Simulation summary

Ti5Co4Ag [P4/mmm] by r2SCAN => magnetic moment per atom 0.47 μ_B/atom
intermetallic PtAg4Au [P4/mmm] by r2SCAN => V/N 16.9 Å³/atom
lukechangite-(Ce) (Na3Ce2(CO3)4F) by r²SCAN+U shifted to the HSE06 gap => long-wavelength refractive index 1.63, optical permittivity ε_opt 2.67, index of refraction at 589 nm 1.65, optical birefringence (λ → ∞) 0.143, birefringence at a wavelength of 589 nm 0.149, ν_d 75 [experimental value: refractive index = 1.542 (single crystal, at 589 nm, along c)]
BiAuIn4Se8 (bismuth gold indium selenide) [R3m] by r²SCAN+rVV10 shifted to the HSE06 gap => theoretical absorption onset relative to the band gap 0.26 eV, optical absorption edge at 10 μm⁻¹ (direct transitions only) 1.80 eV, α_dir(589 nm) 14 per μm, ideal solar cell efficiency for a 0.5 μm thick absorber with direct absorption only 5.0 %